Calculated properties

Compound, Symmetry, Functional, Result, lab value
CaCd2ZnPo4, I-42m, r2SCAN+rVV10, shear modulus 7.3 GPa; Young's modulus 20.4 GPa, -
UCsO3Cl, "P21/m, No. 11", r2SCAN meta-GGA, theoretical band gap 2.10 eV, -
Cu6Mn3Ge4, "P6/mmm, No. 191", r2SCAN meta-GGA, density 7.45 g/cm³; cohesive energy 3.60 eV/atom; states at Fermi level 0.31 per eV per atom, -
Li3PSe4, P-43m, HSEsol, theoretical least direct gap 3.21 eV; density 2.51 g/cm³; energy above competing phases 17 meV/atom, -
CoNi2Se4, "C2/m, No. 12", r2SCAN meta-GGA, volume 16.7 Å³/atom, -
InAlO3, R3m, r2SCAN meta-GGA, shear modulus 96 GPa; Young's modulus 249 GPa, -
BeTi4B, "P4/nbm, No. 125", r2SCAN meta-GGA, density 4.32 g/cm³; cohesive energy 5.01 eV/atom; states at Fermi level 0.882 per eV per atom, -
K3NbSe4, I-43m, r2SCAN+rVV10, volume 31.3 Å³/atom, -
TlRbSe2, "I-4m2, No. 119", HSE06 hybrid DFT, theoretical least direct gap 1.16 eV, -
BaCu2ZnSe3, P42/mmc, r2SCAN+rVV10, density 5.87 g/cm³; cohesive energy 3.74 eV/atom; states at Fermi level 0.003 per eV per atom, -
ThBi2O3F4, "P63/mmc, No. 194", HSE06 hybrid DFT, theoretical least direct gap 4.59 eV, -
CrF3, P6322, r2SCAN+U, largest altermagnetic splitting 0.13 eV; lead of the best altermagnetic order over the best other 4.3 meV per magnetic atom, -
CNCl, Pmmn, PBE+D3, density 1.64 g/cm³, -
BaRaOSe, "P4/nmm, No. 129", r2SCAN meta-GGA, volume 30.9 Å³/atom, -
CrMnLi2O4, "P-1, No. 2", r2SCAN+U, formation energy -2.27 eV/atom, -
Ir2Fe3Ta5Sb5, "Imm2, No. 44", GGA-PBE, formation energy -0.25 eV/atom, -
Na2H3F5, "Amm2, No. 38", HSE06 hybrid DFT, theoretical least direct gap 9.14 eV; energy above competing phases 18 meV/atom, -
In2NaCsTe4, "I422, No. 97", r2SCAN+rVV10, volume 35.4 Å³/atom, -
Co4YP3, "P4/mmm, No. 123", "PBE, from the elastic constants", longitudinal sound speed of a polycrystal 6.72 km/s; shear sound speed of a polycrystal 3.87 km/s; Debye temperature from the elastic constants 544 K, -
copper manganite (CuMn2O4), "Imma, No. 74", r2SCAN+U, density 5.37 g/cm³; energy above competing phases 21 meV/atom; states at Fermi level 0.09 per eV per atom, CuMn2O4 (Fd-3m): density = 5.01 g/cm³
TaSCl3, "C2/m, No. 12", r2SCAN+rVV10, density 4.34 g/cm³; energy above competing phases 49 meV/atom; cohesive energy 4.51 eV/atom, -
half-Heusler CoTiAs, -, HSE06 hybrid DFT, theoretical least direct gap 2.70 eV, -
thallium metaborate (TlBO2), "P21, No. 4", r2SCAN meta-GGA, net magnetic moment 0.00 μB/atom, -
tetragonal perovskite potassium chromium trifluoride, -, r2SCAN+U, theoretical least direct gap 1.98 eV, -